Simulation summary

Formula  Space group  Case  Theory  Remark  ZPE-uncorrected E_bind(C_i–vacancy) with attraction taken as positive [eV]  Interstitial C–vacancy binding energy including zero-point energy (positive = attractive) [eV]
Mo3Al intermetallic  Pm-3n  carbon trapped by the molybdenum vacancy, C coordinated by 4 Mo and 2 Al  r2SCAN  not checked against measurements  1.76  1.80
Re (rhenium)  P63/mmc  C–vacancy complex, C adjacent to 5 Re  r2SCAN  not checked against measurements  0.54  0.56
Nb2N (diniobium nitride)  P-31m  carbon trapped by the niobium vacancy, C coordinated by 5 Nb and 2 N  r2SCAN  not checked against measurements; the lowest interstitial has a host atom off its site, which may take a high barrier to reach; in the undisturbed crystal it would dissolve less, bind to vacancies more strongly and perhaps move faster; a site further from the vacancy may bind it more  -0.08  -0.07